| compound | case | theory | remark | d_interlayer (bottom W/top Al) [Å] | closest W–Al contact between the tungsten below and the aluminum above [Å] |
|---|---|---|---|---|---|
| junction of (110)-oriented bcc W with (111)-oriented fcc Al | bottom-to-top order, 14:15 surface-cell match, maximum strain 1.6%, 11° twist between close-packed rows of successive crystals | DFT (r2SCAN) | an idealized interface | 2.13 | 2.61 |